Simulation summary

At the WC level, a neutral Fe-on-Co antisite in B2 CoFe (space group Pm-3m) (32-atom cell) shows an electronic DOS in a window of about ±0.4 eV centered on the Fermi energy of 0.814 states/eV per atom, a spin polarization ratio near the Fermi energy of -60.30 %, a net μ_spin per cell of 73 μB and a highest spin magnetic moment among all atomic sites of 2.806 μB.

At the LAK level, As substituting for Sb (next to 1 Ga and 3 In) in In3Ga2AlSb6 (space group Pm) (1 in 12) (remark: doubtful: it includes the strain energy of another functional's geometry) shows a substitutional energy of -0.2 eV.

At the PBEsol level, the (100) face of orthorhombic CaMgSb2 (space group #59) (8.7-Å-thick slab) shows an E_vac − E_CBM of 3.7 eV.

At the MACE-MPA-0 (machine-learned potential) level, a neutral Ta vacancy defect (VTa) in tetragonal CoRhTaZn (space group #119) (32-atom cell, chemical potentials of the pure elements) shows a defect formation energy of 2.8 eV.